r2SCAN+rVV10 and r2SCAN gives Cu2WTe4 (space group P-42m) a peak electromechanical coupling k² of the shear thickness mode of 0.6 %, a maximum e31,f of 0.16 C/m2 and a largest piezoelectric energy harvesting (PEH) figure of merit of 0.31 GPa. DFT (r2SCAN) predicts that Y3Au3Sb4 (space group I-43d) has a peak electromechanical coupling k² of the shear thickness mode of 6.9 %, a maximum e31,f of 1.07 C/m2 and a largest piezoelectric energy harvesting (PEH) figure of merit of 4.0 GPa. DFT (r2SCAN) predicts that Sr4Sb6O19 (space group I23) has a peak electromechanical coupling k² of the shear thickness mode of 2.7 %, a maximum e31,f of 0.44 C/m2 and a largest piezoelectric energy harvesting (PEH) figure of merit of 2.0 GPa. r2SCAN+rVV10 and r2SCAN gives Ba3P4 (space group Fdd2) a peak electromechanical coupling k² of the shear thickness mode of 0.0 %, a maximum e31,f of 0.10 C/m2 and a largest piezoelectric energy harvesting (PEH) figure of merit of 0.1 GPa. r2SCAN and HSE06 gives La5Gd3O12 (space group P1) a peak electromechanical coupling k² of the shear thickness mode of 0.0 %, a maximum e31,f of 0.04 C/m2 and a largest piezoelectric energy harvesting (PEH) figure of merit of 0.01 GPa. r2SCAN+rVV10 and r2SCAN gives ordered CuGaTe1.5Se0.5 (space group C2) a peak electromechanical coupling k² of the shear thickness mode of 0.2 %, a maximum e31,f of 0.12 C/m2 and a largest piezoelectric energy harvesting (PEH) figure of merit of 0.1 GPa. DFT (r2SCAN) predicts that BiIrSe (space group P213) has a peak electromechanical coupling k² of the shear thickness mode of 0.1 %, a maximum e31,f of 0.12 C/m2 and a largest piezoelectric energy harvesting (PEH) figure of merit of 0.1 GPa. r2SCAN+rVV10 and HSE06 predicts that C3H10Mn2N2Se2 (space group Cmc21) has a peak electromechanical coupling k² of the shear thickness mode of 2.5 %, a maximum e31,f of 0.14 C/m2 and a largest piezoelectric energy harvesting (PEH) figure of merit of 0.4 GPa.